When NbTaAg<sub>2</sub>O<sub>6</sub> (Amm2) is calculated with DFT-PBEsol, the formation energy is -1.87 eV per atom.